Calculated properties

Formula  System  Method  Remark  Shortest bond from adsorbate C to surface Zn [Å]  Largest change in Co-C bond length on adsorption [Å]  Largest change in C-C bond length on adsorption [Å]
CoCp2 adsorbed on bare wurtzite ZnO(10-10)  intact molecule, surface coverage 0.75 nm^-2  r²SCAN+rVV10  the gap nearly closes, so it's sensitive to the cell and method  2.36  -0.059  -0.035